First-principles data

## Σ9 (110) twist grain boundary in fcc Rh
r2SCAN results
shortest Rh–Rh interatomic distance: 2.42 angstrom